DFT results

At the transition-state theory with Eckart tunneling on PBE0-D3(BJ)//ωB97X-D3(BJ) level, the gas-phase abstraction IrH(PF3)4 + CH3 → Ir(PF3)4 + CH4 (remark: not checked against measurements; overstated, as the saddle lies below the reactants; strong spin-orbit coupling is left out) shows a log₁₀ of the rate coefficient in cm³ molecule⁻¹ s⁻¹ at 100 °C in the high-pressure limit of -12.2, a log₁₀ of the rate coefficient in cm³ molecule⁻¹ s⁻¹ at 200 °C in the high-pressure limit of -12.4, a log₁₀ of the rate coefficient in cm³ molecule⁻¹ s⁻¹ at 300 °C in the high-pressure limit of -12.5 and a log₁₀ of the rate coefficient in cm³ molecule⁻¹ s⁻¹ at 400 °C in the high-pressure limit of -12.6.

At the B2GP-PLYP-D3(BJ)//ωB97X-D3(BJ) level, the gas-phase dissociative ionization e⁻ + LaCp2Br → LaCpBr + Cp⁺ + 2 e⁻ (remark: not checked against measurements) shows a thermochemical threshold E_th(0 K) of 12.79 eV.

At the HSE06 at r2SCAN's lattice level, H(i)-H(i) in α-quartz GeO2 (charge 0, C2 symmetry, local vibrational mode: the highest of 5, mainly a stretch of H-H) shows a harmonic vibrational frequency of 4461 cm⁻¹.

At the DD-r2SCAN level, Ti(Hf)-N(i) in baddeleyite-type HfO2 (total magnetization (μB): 0 for q = -1, 1 for q = -2, metastable minimum for q = -2) (remark: one charge is never the lowest (negative U); such values missed their lab check) shows an E_em^vert (e⁻ capture, initial q = -1) of 0.98 eV and a vertical photoionization energy for electron emission from charge state -2 of 3.19 eV.